Computed values

r²SCAN+rVV10 run on P63/mmc Os(10-10) on Fd-3m Si(100) finished: shortest distance across = 2.35 Å, interface dipole = 0.386 eV
r²SCAN+rVV10 run on NaF(100) with a BaPd(010) overlayer finished: shortest distance across = 2.85 Å, interface dipole = 1.15 eV
r²SCAN+rVV10 run on TeO2(101) with a Pd5B2(201) overlayer finished: shortest distance across = 1.31 Å, interface dipole = -0.0220 eV
r²SCAN+rVV10 run on cubic C(110) with a SrF2(111) overlayer finished: shortest distance across = 1.45 Å
r²SCAN+rVV10 run on cubic ZnS(100) with a RuB2(110) overlayer finished: shortest distance across = 1.78 Å, interface dipole = -0.977 eV
r²SCAN+rVV10 run on BaSnO3(100) with a ZrAl3(001) overlayer, lattice match 3 finished: shortest distance across = 1.78 Å, interface dipole = 0.383 eV
r²SCAN+rVV10 run on rhombohedral LaAlO3(01-12) with a BaO(100) overlayer finished: shortest distance across = 2.43 Å
r²SCAN+rVV10 run on InF3(10-14) with a Ti2GaC(0001) overlayer, lattice match 2 finished: shortest distance across = 2.10 Å, interface dipole = -1.16 eV
r²SCAN+rVV10 run on Fm-3m Au(111) on Pnma GeSe(100) finished: shortest distance across = 2.60 Å, interface dipole = 0.683 eV
r²SCAN+rVV10 run on Sr3GeO(010) with a KF(100) overlayer finished: shortest distance across = 2.41 Å, interface dipole = -1.55 eV
r²SCAN+rVV10 run on ZnSiO3(100) with an InF3(0001) overlayer finished: shortest distance across = 2.00 Å
r²SCAN+rVV10 run on BaZrO3(100) with a Pd(100) overlayer, lattice match 2 finished: shortest distance across = 2.30 Å, interface dipole = 1.64 eV
r²SCAN+rVV10 run on BiOBr(001) with a Pt(100) overlayer finished: shortest distance across = 2.52 Å, interface dipole = 1.05 eV
r²SCAN+rVV10 run on Fm-3m Al(100) on I41/amd HfSiO4(110) finished: shortest distance across = 1.84 Å, interface dipole = 0.300 eV
r²SCAN+rVV10 run on trigonal SiO2(10-10) with a NiS(02-21) overlayer, lattice match 3 finished: shortest distance across = 1.85 Å
r²SCAN+rVV10 run on 6H SiC(10-10) with a ZnO(10-10) overlayer, lattice match 3 finished: shortest distance across = 1.68 Å, interface dipole = -0.731 eV